Calculated properties

According to RPBE//r²SCAN+rVV10, the removal of one surface atom as H2O(g) on rearranged fluorinated h-La2O3(0001) (with F) plus 1.7 nm⁻² of adsorbed HF (surface area of 1.20 nm² per cell) (remark: not checked against measurements; a rebuilt layer, which a real surface needn't reach; an upper bound) has a removal energy (at the easiest site found, with any ligands taken from the surface) of 0.78 eV.
According to optB88-vdW//rev-vdW-DF2, the reaction Mo(PF3)6(g) + 2/3 Si3H8(g) → MoSi2(s) + 6 PF3(g) + 8/3 H2(g), per Mo(PF3)6 consumed (remark: this method missed its lab check, putting depositions too far uphill) has a reaction free energy with each gas at 1 bar (200 °C) of -3.73 eV, a reaction free energy with each gas at 1 bar (300 °C) of -4.73 eV and a reaction free energy with each gas at 1 bar (400 °C) of -5.73 eV.